Task: estimate the scalar-relativistic r2SCAN result for an isolated system of one neutral yttrium atom and one neutral antimony atom (lowest electronic state found, the interaction energy over the bare nuclei's repulsion) (remark: not checked against measurements).
Answer: screening function at r = 2.2 Å -3.06e-05 and screening function at r = 2.4 Å -0.000166

Q: What does scalar-relativistic r2SCAN give for an isolated system of one neutral molybdenum atom and one neutral silver atom (lowest electronic state found, the interaction energy over the bare nuclei's repulsion) (remark: not checked against measurements)?
A: The screening function at r = 0.7 Å is 0.0237, the screening function at r = 0.8 Å is 0.0158, the screening function at r = 0.9 Å is 0.0106, the screening function at r = 1 Å is 0.00723, the screening function at r = 1.1 Å is 0.00503 and the screening function at r = 1.2 Å is 0.00355.

Task: estimate the scalar-relativistic r2SCAN result for an isolated system of one neutral molybdenum atom and one neutral tellurium atom (lowest electronic state found, the interaction energy over the bare nuclei's repulsion) (remark: not checked against measurements).
Answer: screening function at r = 2.4 Å -0.000187

Task: estimate the scalar-relativistic r2SCAN result for an isolated pair of neutral Ca and Xe atoms (lowest electronic state found, the interaction energy over the bare nuclei's repulsion) (remark: not checked against measurements).
Answer: screening function at r = 0.25 Å 0.177, screening function at r = 0.3 Å 0.138, screening function at r = 0.35 Å 0.108, screening function at r = 0.4 Å 0.0873, screening function at r = 0.45 Å 0.0716 and screening function at r = 0.5 Å 0.0595

Task: estimate the scalar-relativistic r2SCAN result for an isolated system of one neutral fluorine atom and one neutral zirconium atom (lowest electronic state found, the interaction energy over the bare nuclei's repulsion) (remark: not checked against measurements).
Answer: screening function at r = 0.45 Å 0.0865, screening function at r = 0.5 Å 0.0718, screening function at r = 0.6 Å 0.0491 and screening function at r = 0.7 Å 0.0324

Task: estimate the scalar-relativistic r2SCAN result for an isolated system of one neutral scandium atom and one neutral tantalum atom (lowest electronic state found, the interaction energy over the bare nuclei's repulsion) (remark: not checked against measurements).
Answer: screening function at r = 0.7 Å 0.0197, screening function at r = 0.8 Å 0.0132 and screening function at r = 0.9 Å 0.00888

Q: What does scalar-relativistic r2SCAN give for an isolated system of one neutral sulfur atom and one neutral titanium atom (lowest electronic state found, the interaction energy over the bare nuclei's repulsion) (remark: not checked against measurements; r2SCAN's free Ti atom has a configuration that isn't the lowest in CCSD(T))?
A: The screening function at r = 1.4 Å is 0.00257, the screening function at r = 1.5 Å is 0.00113, the screening function at r = 1.6 Å is 3.17e-05 and the screening function at r = 1.8 Å is -0.00138.

Task: estimate the scalar-relativistic r2SCAN result for an isolated system of one neutral neon atom and one neutral arsenic atom (lowest electronic state found, the interaction energy over the bare nuclei's repulsion) (remark: not checked against measurements).
Answer: screening function at r = 2.8 Å 7.27e-05, screening function at r = 3 Å 3.55e-05 and screening function at r = 3.25 Å 1.19e-05